{"formula": "SrMgSbCl", "sg": "P4/nmm", "xc": "HSE06", "p-type Fermi surface complexity factor calculated with the HSE06 hybrid functional": 1.7, "minimum effective mass of holes over all directions at the HSE06 level [m_0]": 0.55, "largest principal hole effective mass (HSE06) [m_0]": 6.09, "smallest HSE06-calculated vertical energy distance from the hole band to the next band near the VB edge [eV]": 0.10, "assured valence-band Fermi surface complexity factor Nv*K* from HSE06": 1.7, "assured hole density-of-states effective mass (HSE06) [m_0]": 1.12}
{"formula": "(011) orthorhombic NaO2 surface", "sg": "No. 62", "xc": "r²SCAN", "H2O adsorption energy (r2SCAN) [eV]": -0.55}
{"formula": "tetragonal MnNi2CdSb2", "sg": "No. 122", "xc": "r²SCAN", "maximum atomic magnetic moment μ_max [μ_B]": 4.01, "μ_0M_s [T]": 0.44, "absolute spin polarisation at the Fermi level [%]": 4, "E(lowest non-FM order) − E(FM) [meV per magnetic atom]": 32}
{"formula": "tetragonal La2AgAlB9", "sg": "No. 139", "xc": "r²SCAN", "shear modulus [GPa]": 100, "Young's modulus E [GPa]": 242}
{"formula": "monoclinic Cd2Zn3I8", "sg": "No. 11", "xc": "r2SCAN+rVV10", "B0 [GPa]": 15}
{"formula": "GeSe2", "sg": "P42/nmc", "xc": "HSE06+D3", "computed minimum direct energy gap [eV]": 1.25, "computed Eg (with SOC) [eV]": 1.12, "ρ [g/cm3]": 5.21, "energy relative to competing phases [meV per atom]": 20, "measured": "GeSe2 (P21/c): band gap = 2.5 eV (crystalline); GeSe2 (amorphous): optical gap = 2.2 eV (optical absorption), density = 4.16 g/cm³ (293 K)"}
{"formula": "orthorhombic B10O9N4", "sg": "No. 38", "xc": "DD-RSH-CAM", "computed VBM–CBM gap [eV]": 8.19}
{"formula": "trigonal Ni2Rh3Pt10Ag3", "sg": "No. 164", "xc": "r²SCAN", "computed VBM–CBM gap [eV]": 0.00}
{"formula": "CsZnAmS3", "sg": "Cmcm", "xc": "r²SCAN", "shear modulus [GPa]": 15, "Young's modulus E [GPa]": 39}
{"formula": "tetragonal RbNi12CuZn9Sb2", "sg": "No. 129", "xc": "r²SCAN", "average volume per atom [Å³ per atom]": 14.2}
{"formula": "CsPdGa4Ge2", "sg": "P4/mmm", "case": "(001) surface", "xc": "r2SCAN+rVV10", "surface energy γ [J m⁻²]": 0.28}
{"formula": "trigonal La4Al2N3", "sg": "No. 164", "xc": "PBEsol", "net magnetic moment μ [μB/atom]": 0.00}
{"formula": "hexagonal Pd3PtSb4", "sg": "No. 194", "xc": "r²SCAN", "B0 [GPa]": 120}
{"formula": "(101) triclinic La3SnSb4S12 surface", "sg": "No. 1", "xc": "r2SCAN+rVV10", "surface energy γ [J m⁻²]": 0.48}
{"formula": "Cu3Fe4V6O24", "sg": "P-1", "xc": "r2SCAN+U", "shear modulus [GPa]": 44, "Young's modulus E [GPa]": 115}
{"formula": "trigonal ordered WTe1.5Se0.5", "sg": "No. 156", "xc": "HSE06", "computed minimum direct energy gap [eV]": 1.18, "computed Eg (with SOC) [eV]": 0.85}
{"formula": "triclinic LiMg7V15AsO32", "sg": "No. 1", "xc": "r2SCAN+U", "maximum atomic magnetic moment μ_max [μ_B]": 1.93, "μ_0M_s [T]": 0.02, "E(lowest non-FM order) − E(FM) [meV per magnetic atom]": -33}
{"formula": "monoclinic Ti2NbAu2B4", "sg": "No. 11", "xc": "r²SCAN", "computed VBM–CBM gap [eV]": 0.00}
{"formula": "orthorhombic BiInO2F2", "sg": "No. 57", "xc": "r2SCAN+rVV10", "ΔHf [eV/atom]": -2.17}
{"formula": "(201) tau-MnAl surface", "sg": "No. 123", "xc": "r²SCAN", "work function φ [eV]": 4.33}
{"formula": "orthorhombic BiAsO3", "sg": "No. 18", "xc": "r²SCAN", "ΔHf [eV/atom]": -1.25}
{"formula": "MgHgAs4", "sg": "F222", "xc": "G0W0 with spin-orbit coupling", "computed VBM–CBM gap [eV]": 0.93}
{"formula": "LiGdHg2Cd12S16", "sg": "Cm", "xc": "r2SCAN+rVV10", "ΔHf [eV/atom]": -0.83}
{"formula": "Sc3GaO6", "sg": "Ia-3", "xc": "HSE06", "average volume per atom [Å³ per atom]": 11.4}
{"formula": "triclinic Gd12YCu3O24", "sg": "No. 2", "xc": "HSE06", "average volume per atom [Å³ per atom]": 13.8}
{"formula": "monoclinic Sr12CoMo11O48", "sg": "No. 5", "xc": "r2SCAN+U", "remark": "the magnetic order is undecided", "maximum atomic magnetic moment μ_max [μ_B]": 1.76, "μ_0M_s [T]": 0.03, "E(lowest non-FM order) − E(FM) [meV per magnetic atom]": 0.0}
{"formula": "(01-14) trigonal Pd3Ag3Zn2Al4 surface", "sg": "No. 164", "xc": "r²SCAN", "work function φ [eV]": 4.75}
{"formula": "(103) tetragonal Li2MgSiTe4 surface", "sg": "No. 82", "xc": "r2SCAN+rVV10", "surface energy γ [J m⁻²]": 0.50}
{"formula": "tetragonal PdInSb", "sg": "No. 129", "xc": "r²SCAN", "ΔHf [eV/atom]": -0.36}
{"formula": "Mn2GeO6", "sg": "P42/mnm", "xc": "r2SCAN+U", "net magnetic moment μ [μB/atom]": 0.00}
{"formula": "CdI2-type MgBr2", "sg": "No. 164", "xc": "r2SCAN+rVV10", "ρ [g/cm3]": 3.85, "E_coh [eV/atom]": 3.29, "measured": "density = 3720 kg/m³ (298 K), cohesive energy = 214 kcal/mol (298 K)"}
{"formula": "tetragonal MgCd4Be3Te8", "sg": "No. 81", "xc": "r2SCAN+rVV10", "ΔHf [eV/atom]": -0.54}